DFT results

crystal	space group	case	method	remark	result
HMe-amd adsorbed on Al-terminated NiAl(100)	-	HMe-amd: N,N'-dimethylacetamidine	detailed balance with unit sticking on r2SCAN+rVV10//rev-vdW-DF2	the same calculation in rev-vdW-DF2 missed its lab check on binding energies	log10 k_des (s⁻¹) at 200 °C -16.0; log10 k_des (s⁻¹) at 300 °C -9.7; log10 k_des (s⁻¹) at 400 °C -5.3
Ta2N	No. 164	freestanding 2.45-nm-thick (0001)-oriented thin film, 15 atomic layers, both faces Ta-terminated and cut 1.26 Å above the next N layer	RPBE on rescaled r2SCAN geometries	this method missed its lab check on elements' work functions	Φ 4.76 eV
bare Rh(111)	-	C atom (in CH3S; bonded to 3 H and S) of reacted MeSH (split into CH3S (on Rh) and H (on Rh)), coverage 1.01 per nm²	PBEsol ΔSCF on r2SCAN+rVV10 geometries	its lab check passed, but had no case like this; other products may be lower	C 1s core-level binding energy (CLBE, Fermi-level reference, aligned to one measured peak) 284.93 eV
an O vacancy with 2 N in place of 2 O beside it near the interface of amorphous SiO2 on amorphous InGaZnO4 (model 2)	-	6.6 Å into the amorphous InGaZnO4 from interface 1	TASK	one site in one model; a metastable level in HSE06; involves a charge at which two N have bonded as N2 or its anion; includes a wider rearrangement of the stack; an unsure charge correction; the same calculation in HSE06 missed its lab check	+5/+4 CTL referenced to the VBM of amorphous InGaZnO4 1.45 eV
amorphous GeS2	-	one N2 molecule, at one cell's lowest site, centred 3.03 Å from the nearest atom of the undisturbed glass, closest contact N to S 3.17 Å	r2SCAN on r2SCAN+rVV10 geometries	not checked against measurements; a learned potential made the glass	solution energy (relative to the free gas, negative if bound) 0.13 eV
O vacancy with added 2 H near the interface of HfO2/SiO2 on Si(001)	-	0.1 Å into the amorphous SiO2 from interface 1, the upper (001) face of Si against SiO2	HSE06 hybrid DFT	one site in one model; one charge is only metastable; the passivant doesn't stay bonded at the defect; this method missed its lab check	defect level (+2/0) above EV of silicon -1.02 eV; defect level (+1/0) above EV of silicon -2.13 eV
gas-phase abstraction Si(CH3)3(N(CH3)2) + F → Si(CH2)(CH3)2(N(CH3)2) + HF	-	-	PW6B95-D3(BJ)//ωB97X-D3(BJ)	-	enthalpy change of the reaction at 298 K -138.4 kJ mol⁻¹
wurtzite AlN	-	hafnium–vacancy defect pair (Hf_Al–V_N), charge -1, spin 1/2, about C1 symmetry, nucleus: Hf with 4 N at 2.09 to 2.93 Å, part of the defect and with the most spin	PBEsol on HSE06 geometries	hardly checked against measurements for such a metal; the orbital term is left out, and may be large; the isotropic part lacks core polarization	isotropic component of the ¹⁷⁷Hf hyperfine tensor 27.2 MHz; ¹⁷⁷Hf anisotropic hyperfine parameter b (A∥ = a + 2b) 28.1 MHz
amorphous In-Zn-O with In:Zn = 1:2	-	In atom (bonded to 6 O at 2.05 to 2.48 Å), defect-free, quenched sample 7	r2SCAN meta-GGA	such values missed their lab check, which had only other elements; a learned potential made the glass	quadrupole coupling constant C_Q of ¹¹⁵In -277 MHz; η (EFG) 0.58
reaction Ni(tmeda)Cl* → Ni(tmeda)* + Cl* on Ni(111)	-	tmeda: tetramethylethylenediamine	rev-vdW-DF2	this method puts whole depositions too far uphill	reaction energy at infinite separation of the adsorbed species -0.17 eV
amorphous In-Zn-O with In:Zn = 5:1	-	O atom (bonded to 2 In and 2 Zn; 3.61 Å from the defect) at an O vacancy (charge +2; the missing O was bonded to 2 In and 1 Zn; nearest metals Zn at 2.3 Å, In at 2.5 Å, In at 2.9 Å, Zn at 3.2 Å and In at 3.2 Å)	r2SCAN meta-GGA	such values missed their lab check; a learned potential made the glass	¹⁷O quadrupole coupling C_Q (eQV_zz/h) 2.05 MHz; η (EFG) 0.25
GaAs	No. 216	As substituting for Ga at an undissociated screw dislocation, Burgers vector 1/2⟨110⟩, line along ⟨110⟩, core structure: glide set, reconstructed with a double period, one defect per 16.0 Å of line	r2SCAN meta-GGA	-	d_min(As–X) in bulk, X = any neighboring atom, charge state +1 2.55 Å; q_Löwdin(As), bulk, defect charge +1 0.22 e; Hirshfeld-projected atomic moment of arsenic in the bulk for defect charge +1 0.07 μB
ordered AlSb0.5As0.5	No. 115	hafnium on the aluminum site (Hf_Al), an ordered alloy	HSE06 hybrid DFT	spin-orbit coupling matters here, and is left out; less sure for a partly filled d or f shell; this method missed its lab check	(+/0) CTL above the VBM 1.16 eV; (+/0) CTL below the CBM 0.18 eV
amorphous oxide with a metal composition of In:Ga:Zn = 1:3:2	-	Ga atom (bonded to 4 O; 1.61 Å from the defect) at an O vacancy (charge 0; the missing O was bonded to 3 Ga; nearest metals Ga at 1.6 Å, Ga at 2.5 Å, Zn at 2.6 Å, Ga at 2.6 Å and Ga at 3.3 Å)	HSE06 on r2SCAN geometries	such values missed their lab check; a learned potential made the glass	⁷¹Ga C_Q 45.0 MHz
zinc-blende Si0.5Ge0.5	-	carbon–hydrogen defect pair (C_Si–H_i), an ordered alloy, net spin 1 μB at charge 0 and 0 μB at charge -1, in a metastable form at charge -1	HISS + one-dimensional multiphonon theory with HSE06 coupling	the same atoms are lower as another defect; from an extrapolated curve; other routes probably dominate; such values missed their lab check badly, and real capture can be far faster	hole-capture cross section of the -1 charge state at 300 K, direct multiphonon process 2.3e-24 cm²
cubic Y2O3	Ia-3	Ge on Y's site next to N on O's site, in its lowest form at each charge	r2SCAN meta-GGA	not checked against measurements	defect relaxation volume for q = 0 -9.3 Å^3; minimum dE_f/dε over defect orientations for biaxial tensile strain in the (001) plane, charge state 0 51 meV/%; largest (most positive or least negative) strain derivative of the formation energy among defect orientations, (001) biaxial tension, q = 0 106 meV/%; rate of change of the formation energy with uniaxial-stress tensile strain along [110], q = 0, lowest value over orientations -5 meV/%; strain derivative of the defect formation energy for uniaxial stress along [110] (tensile strain positive), charge state 0, maximum over defect orientations 46 meV/%
amorphous Ga-Zn-O with Ga:Zn = 1:5	-	Zn atom (bonded to 4 O; 3.01 Å from the defect) at an O vacancy (charge +2; the missing O was bonded to 1 Ga and 3 Zn; nearest metals Zn at 2.0 Å, Zn at 2.4 Å, Zn at 2.6 Å, Ga at 2.6 Å and Zn at 3.0 Å)	r2SCAN meta-GGA	not checked against measurements; a learned potential made the glass; without the cell's charged background, about 0.2 eV higher per unit of positive charge; with the core hole its sign may differ	initial-state Zn 1s core-level binding energy shift relative to the Zn average in the defect-free film -0.03 eV; initial-state ΔBE(Zn 1s) vs. the same atom without the defect 0.06 eV
α-cristobalite SiO2(101) surface with 4.9 single silanol groups/nm²	-	reaction O-SiH3* + glycol → O-SiH2(OCH2CH2OH)* + H2 (co-reactant's ligand exchange; following O-H* + SiH3(NiPr2) → O-SiH3* + HNiPr2; the grafted Si is bonded to one O of the surface), 1.63 nm² cell	HSE06-D3(BJ)//r2SCAN+rVV10 with a ωB97M-V cluster correction	r2SCAN+rVV10 missed its lab check on barriers; a higher saddle may lie on the way	ΔE‡ relative to the adsorbed reactants 1.70 eV; energy of the transition state with respect to the infinitely separated reactants 0.72 eV; reverse activation energy relative to the adsorbed products 2.23 eV
gas-phase dissociative ionization e⁻ + Mg(NHMe)(NEtMe) → Mg(NHMe) + NEtMe⁺ (rearranged) + 2 e⁻	-	-	ωB97M-V//ωB97X-D3(BJ)	not checked against measurements	thermochemical threshold at 0 K 8.19 eV
monoclinic HfO2	P21/c	Lu on Hf's site next to Ti on Hf's site, charge 0, spin 1/2, about C1 symmetry, nucleus: Ti with 7 O at 1.82 to 2.24 Å, part of the defect, 2.08 Å from the atom with the most spin	r2SCAN on HSE06 geometries	transition-metal guests' couplings missed their lab check; the orbital term is left out, and may be large; in a test radical the isotropic part was over 25% off the all-electron value	axial component of the ⁴⁷Ti hyperfine tensor, (A∥ − a_iso)/2 -0.24 MHz
amorphous In-Ga-O with In:Ga = 1:2	-	O atom (bonded to 2 In and 1 Ga; 3.51 Å from the defect) at an O vacancy (charge 0; the missing O was bonded to 2 In and 2 Ga; nearest metals In at 1.8 Å, Ga at 2.1 Å, Ga at 2.1 Å, In at 2.6 Å and Ga at 3.3 Å)	r2SCAN meta-GGA	not checked against measurements; a learned potential made the glass; with the core hole its sign may differ	initial-state O 1s core-level binding energy shift relative to the O average in the defect-free film -0.08 eV; initial-state ΔBE(O 1s) vs. the same atom without the defect 0.06 eV
amorphous oxide with a metal composition of In:Ga:Zn = 1:1:2	-	O atom (bonded to 2 In and 2 Zn; 3.36 Å from the defect) at interstitial H (charge +1; as a hydroxyl; nearest metals Zn at 2.5 Å, Zn at 2.5 Å, In at 2.7 Å, In at 2.7 Å and In at 2.7 Å)	r2SCAN meta-GGA	not checked against measurements; a learned potential made the glass; includes a lasting rearrangement of the glass; without the cell's charged background, about 0.2 eV higher per unit of positive charge; with the core hole its sign may differ	initial-state O 1s core-level binding energy shift relative to the O average in the defect-free film -0.13 eV; initial-state ΔBE(O 1s) vs. the same atom without the defect 0.03 eV
beta-Si3N4	-	magnesium–silicon defect pair (Mg_Si–Si_N), in its lowest form at each charge	r2SCAN meta-GGA	not checked against measurements	V_rel (q = +3, EF = VBM) 1.4 Å^3; relaxation volume (charge state +3, electron reservoir at the CBM) 8.3 Å^3; strain derivative of the defect formation energy, dE_f/dε, for biaxial tension in the (001) plane, q = +3, EF at the VBM -221 meV/%; minimum ∂E_form/∂ε over orientations, uniaxial tension along [100] with lateral relaxation, charge state +3, Fermi level at Ev -132 meV/%; maximum strain derivative of the defect formation energy over orientations, uniaxial tension along [100], charge state +3, Fermi level at the VBM 40 meV/%
O_i near the SiO2/4H-SiC interface on the polar c-plane faces	-	3.1 Å into the amorphous SiO2 from interface 1, the Si face, (0001), of 4H-SiC against SiO2, bonded to 1 O + 1 Si at charge 0, bonded to 2 Si at charge -2	HSE06 hybrid DFT	one site in one model; this method missed its lab check	position of the 0/-2 charge transition level relative to the valence-band maximum of 4H-SiC 1.40 eV; 0/-2 transition level below the CBM of 4H-SiC 1.73 eV; 0/-2 CTL referenced to the VBM of amorphous SiO2 3.70 eV; depth of the (0/-2) defect level below the conduction band edge of amorphous SiO2 3.78 eV
Si self-diffusion along the Σ11 (113)[1-10] symmetric tilt grain boundary in diamond-cubic Si	-	charge 0	DFT (PBEsol)	not checked against measurements	energy required to form a Si self-interstitial 1.94 eV
Si(OH)3-Si(SiH3)3 (Si cluster model), second transition state of Si-Si bond hydrolysis in water	-	3 further explicit waters, in pure water, associative path; at this point: Si-Si breaks and H transfer	B3LYP-D4/C-PCM	-	distance between the central Si and the leaving Si 3.199 Å; imaginary frequency (absolute value) 72 cm⁻¹
the gas-phase dissociation WCl5(py) → WCl4(py) + Cl	-	py: pyridine	B2GP-PLYP-D3(BJ)//ωB97X-D3(BJ)	not checked against measurements	BDE(0 K) 2.89 eV
TiF(OH)4²⁻ ion in water solution	-	trigonal bipyramidal, doublet	ωB97M-V/SMD//B3LYP-D4 with no outer waters	-	highest occupied MO energy -6.223 eV; LUMO eigenvalue (state may have diffuse character) 0.880 eV; solvation free energy (continuum model) -921.2 kJ mol⁻¹; dipole moment μ about the centre of mass 1.73 D
TiO2:Sb,Li (rutile, 3 Sb_Ti + 1 Li_Ti in 16 f.u.)	-	lowest arrangement found, stress-free, space group C2, the ideal rutile cell's axes a ≤ b	DFT-LDA	the same calculation in PBEsol on the r2SCAN+rVV10 structure missed its lab check; the rutile cell can't hold a distortion that may lower it	optical relative permittivity parallel to a 6.13; clamped-ion permittivity along the b axis 6.19; ε∞ along c 7.23
cubic AlAs	-	titanium on the aluminum site (Ti_Al), net spin 1 μB at charge 0 and 2 μB at charge -1	r2SCAN meta-GGA	such barriers missed their lab check, and real ones can be far lower	electron capture barrier Eb (classical, CCD, initial charge state q = 0) 0.06 eV; Marcus barrier height for electron trapping at the defect with charge 0 0.05 eV
4H-SiC	-	fluorine–magnesium defect pair (F_C–Mg_Si), in its lowest form at each charge	r2SCAN meta-GGA	not checked against measurements	V_rel (q = +1, EF = VBM) 9.2 Å^3; relaxation volume (charge state +1, electron reservoir at the CBM) 9.6 Å^3; strain derivative of the defect formation energy, dE_f/dε, for biaxial tension in the (001) plane, q = +1, EF at the VBM -264 meV/%; minimum ∂E_form/∂ε over orientations, uniaxial tension along [100] with lateral relaxation, charge state +1, Fermi level at Ev -138 meV/%; maximum strain derivative of the defect formation energy over orientations, uniaxial tension along [100], charge state +1, Fermi level at the VBM -86 meV/%
monoclinic ZrO2	-	chlorine–yttrium defect pair (Cl_O–Y_Zr), charge -1, spin 1/2, on the O site with 3 Zr at a mean 2.09 Å, about C1 symmetry	r2SCAN on HSE06 geometries	-	N↑ − N↓ summed over all Cl atoms 0.01 electrons; N↑ − N↓ summed over all O atoms 0.28 electrons; N↑ − N↓ summed over all Y atoms 0.00 electrons; N↑ − N↓ summed over all Zr atoms 0.70 electrons